- GaAlSbBi [#156], +0.75% biaxial strain parallel to (0001): HSE06 hybrid DFT calculated energy band gap 0.00 eV